At the HSE06 level, a vacancy of B in BN (F-43m) (charge -1, spin 1, about Cs symmetry, nucleus: B with 4 N at 1.52 to 1.59 Å, 1.52 Å from the atom with the most spin, mean of 4 alike) shows a nuclear quadrupole coupling constant of ¹¹B of 0.44 MHz, an EFG asymmetry parameter η of 0.77, a N↑ − N↓ in the atom's Voronoi cell of -0.005 electrons, a s-orbital spin population in the atom's PAW sphere of -0.004 electrons and a local p-channel spin population (PAW-sphere projection) of -0.011 electrons.
According to r2SCAN on HSE06 geometries, a boron–iron defect pair (B$_{Si}$–Fe$_{i}$) in Si (charge 0, spin 3/2, about C3v symmetry, nucleus: B with 4 Si at 2.07 to 2.13 Å and 1 Fe at 2.26 Å, part of the defect, 2.26 Å from the atom with the most spin) has a nuclear quadrupole coupling constant of ¹¹B of -0.36 MHz and a N↑ − N↓ in the atom's Voronoi cell of 0.040 electrons.